DFT results

We ran r2SCAN+rVV10 on a surface O atom (bonded to Ga, Zn and In, and to Sn of the adsorbate; 1.7 Å below the adsorbate-free surface's top heavy atom) beside intact adsorbed Sn(NMe2)4 on bare amorphous InGaZnO4 (coverage 0.86 per nm²) (remark: one small patch, and a learned potential made the glass) and found that its r(O-Ga) is 1.96 Å, its r(O-Zn) is 1.99 Å, its r(O-In) is 2.27 Å and its O–Sn(ads) bond length is 2.28 Å.